First-principles data

r2SCAN + spin-orbit coupling gives Na2CdZn2O4 (C2/m, No. 12) a spin splitting of the valence band of 0.00 meV, a linear-in-k valence-band spin-splitting parameter of 0.00 eV Å, a conduction-band spin splitting of 0.00 meV and a conduction-band spin-splitting constant α of 0.00 eV Å.

r2SCAN + spin-orbit coupling predicts that Ca2BN2F (Pnma, No. 62) has a spin splitting of the valence band of 0.00 meV, a linear-in-k valence-band spin-splitting parameter of 0.00 eV Å, a conduction-band spin splitting of 0.00 meV and a conduction-band spin-splitting constant α of 0.00 eV Å.

r2SCAN + spin-orbit coupling predicts that Na6CdF8 (Fm-3m, No. 225) has a spin splitting of the valence band of 0.00 meV, a linear-in-k valence-band spin-splitting parameter of 0.00 eV Å, a conduction-band spin splitting of 0.00 meV and a conduction-band spin-splitting constant α of 0.00 eV Å.

r2SCAN + spin-orbit coupling gives CsPb(HF2)3 (R-3, No. 148) a spin splitting of the valence band of 0.00 meV, a linear-in-k valence-band spin-splitting parameter of 0.00 eV Å, a conduction-band spin splitting of 0.00 meV and a conduction-band spin-splitting constant α of 0.00 eV Å.